First-principles data

- In3Se2S (Cm, monoclinic), +1% biaxial strain in the (100) plane: PET-OMAD-S+D3(BJ) (machine-learned potential) average volume per atom 26.8 Å^3/atom
- Hf2SiN4 (I-42d, tetragonal), +2.4% biaxial strain in the (001) plane: PBE0@PBE calculated band gap 3.48 eV